Computed values

| Crystal | Space group | System | Theory | Remark | Mean phonon-defect scattering rate (2 THz) [ns⁻¹] | Mean phonon-defect scattering rate (3 THz) [ns⁻¹] | Mean phonon-defect scattering rate (4 THz) [ns⁻¹] | Mean phonon-defect scattering rate (6 THz) [ns⁻¹] | Mean phonon-defect scattering rate (8 THz) [ns⁻¹] | Mean phonon-defect scattering rate (12 THz) [ns⁻¹] |
|---|---|---|---|---|---|---|---|---|---|---|
| 3C-SiC | F-43m | V on C's site, charge +3, V relaxed off the site, like an interstitial beside a vacancy, no free-carrier scattering, 1e20 defects/cm³ | PBEsol (partly with r²SCAN force constants) + T-matrix and Boltzmann transport | the same calculation in r2SCAN missed its lab check on dopants that give free carriers; the defect's scattering is probably a little low | 1.2 | 13 | 230 | 190 | 220 | 230 |